rutile TiO<sub>2</sub>, molybdenum-for-titanium substitution (Mo<sub>Ti</sub>), charge -1, spin 3/2, about D2h symmetry, nucleus: Ti with 6 O at 1.90 to 2.01 Å, 2.95 Å from the atom with the most spin, mean of 2 alike
functional: PBEsol on HSE06 geometries
remark: not checked against measurements
⁴⁷Ti quadrupolar coupling constant: 20.8 MHz